Simulation summary

Compound	Space group	System	Functional	Remark	Result	lab value
CdZn4Se4Te	Imm2	-	MACE-MPA-0+D3(BJ) (machine-learned potential)	-	bulk modulus 57 GPa	-
triclinic Bi3AgS6	P-1	-	DFT-PBEsol	without LO-TO splitting	highest zone-center phonon 333 cm-1	-
rock-salt AlN	-	-2% biaxial strain in the (110) plane	G0W0+BSE	-	refractive index at 589 nm with excitons 2.327	unstrained AlN (phase not stated): refractive index = 2.2 (visible light)
tetragonal CdBe4Te5	I-4m2	+0.8% uniaxial strain along [001]	DFT-r2SCAN	-	lowest optical phonon at the zone centre (negative if imaginary) 40.95 cm⁻¹	-
orthorhombic PdPtNi2V2	Pmm2	-1.5% biaxial strain in the (100) plane, other dimensions held	DFT-PBEsol	-	lowest optical phonon at the zone centre (negative if imaginary) 83.23 cm⁻¹	-
trigonal SeP2O6F2	P-3	-	DFT (LDA)	doubtful	electron effective mass 3.03 m_e	-
orthorhombic Hg2ZnRb3Cs3Te3	Imm2	-	DFT-HSE06	-	theoretical band gap 2.5 eV	-
hexagonal PuCl3	P63/m	+4.5% biaxial strain in the (0001) plane, other dimensions held	PBEsol+SOC	-	largest spin moment on one atom 4.658 μB; largest orbital moment on one atom, in size 3.467 μB	-
NbMoSeTe3	P3m1	-	PBEsol+DMFT	-	largest lasting moment of a d shell in the paramagnet 0.292 μB; largest instantaneous moment of a d shell 1.789 μB; mass enhancement of the quasiparticles 1.189	-
monoclinic Zr3Ca2O8	C2/m	-	PBE0	-	volume 14 Å³/atom	-
monoclinic GaCdCuS3	Cm	-	DFT-PBEsol	without LO-TO splitting	highest zone-center phonon 366 cm-1	-
cubic Na3TeF	Pm-3m	-1.6% biaxial strain in the (001) plane	MACE-MPA-0 (machine-learned potential)	-	volume 21 Å³/atom	-
orthorhombic SnAu2Ba2	Immm	-1.5% biaxial strain in the (100) plane	DFT-r2SCAN	-	longest distance from Ba to its first shell of neighbours 4.153 Å; strain normal to the (100) plane 1.489 %	-
orthorhombic Ag2GeTe2O	Cmc21	-	DFT-r2SCAN	-	formation energy -0.5 eV/atom	-
orthorhombic Ir3Ru3W2	Amm2	-	DFT-HSE06	-	volume 14 Å³/atom	-
In2B2NSb3	P3m1	-	DFT-HSE06	-	theoretical band gap 0.0 eV	-
LiScIrSb	F-43m	-	MACE-MPA-0 (machine-learned potential)	-	volume 17 Å³/atom	-
chalcopyrite MgSiP2	-	-2% uniaxial strain along [110]	DFT-PBEsol	doubtful	static dielectric constant 11	-
orthorhombic AlW	Cmcm	-	PET-MAD-S 1.6 (machine-learned potential)	-	volume 15 Å³/atom	-
cubic Al6CuTi	Fm-3m	-	DFT-PBEsol	-	resistivity at 300 K 10 μΩ cm	-
orthorhombic Hg2BeTeSe2	Cmc21	-	DFT-r2SCAN	-	volume 27 Å³/atom	-
Ag3SeF2	Immm	-	DFT-PBEsol	-	lowest optical phonon at the zone centre (negative if imaginary) 15.93 cm⁻¹	-
orthorhombic ordered Ta0.5Nb0.5Bi	Pmm2	+2% biaxial strain in the (010) plane	rev-vdW-DF2	-	mean in-plane stress, positive in tension 1.592 GPa	-
orthorhombic AlCsSeS	Ama2	+1% uniaxial strain along [001], other dimensions held	DFT-r2SCAN	without LO-TO splitting	highest zone-center phonon 500 cm-1	-